First-principles data

- β-Si3N4(0001) surface with 6.0 NH2/nm² and 6.0 NH/nm², reaction N-H* + VCl4 → N-VCl3* + HCl (first ligand exchange), in-plane supercell area 1.50 nm²: rev-vdW-DF2//r²SCAN+rVV10 (remark: not checked against measurements) adsorption energy prior to reaction, negative for binding -0.81 eV
- fluorine-passivated Ge(100)-2×1 surface with one fluorine atom on each dimer atom, etch step (*Ge)2(*GeF)GeF + H2O(g) → (*Ge)2(*GeF)Ge(OH) + HF(g) (H2O replacing F), A_cell = 1.28 nm²: HSE06-D3(BJ)//r²SCAN+rVV10 (remark: not checked against measurements) pre-reaction adsorption energy (negative = favorable) -0.63 eV, reaction energy from separated reactants to separated products 0.11 eV, energy of reaction from infinitely separated reactants to surface-bound products prior to desorption -0.42 eV, energy required to desorb the volatile reaction product 0.53 eV